First-principles data

ωB97X-D3(BJ) gives gaseous PbI3⁺ (singlet, rearranged, cation of: lead triiodide) a d_min(Pb–I) of 2.677 Å.